Simulation summary

SnSiGe2C4 [I212121] by PET-OMat-S (machine-learned potential) -> energy of mixing ΔE_mix (reference states: SiGeC2 and SnGeC2, both in space group P-4m2) 7.654 meV per atom
Nb5Ru6Pt [Immm] by HSE -> theoretical band gap 0.00 eV
Pt8Ag(0001) [P-31m], 20.4 Å film by GGA-PBEsol -> surface energy per unit area 1.76 J m⁻²
SrSiV2O8(10-10) [P-3], 4.6 Å film by BEEF-vdW -> EA 5.50 eV